At the r2SCAN meta-GGA level, dissolved Co in hexagonal VN in P-6m2, No. 187 (chemical-potential range limited by precipitation of the pure elements or by vacancies forming spontaneously, without other compounds as competing phases) (remark: this method missed its lab check; this route is in doubt) shows an equilibrium Ea for N-vacancy-assisted diffusion from the ground-state site, V-rich of 5.17 eV and a Q (V_N mechanism, equilibrium, N-rich, from the most stable site) of 13.30 eV.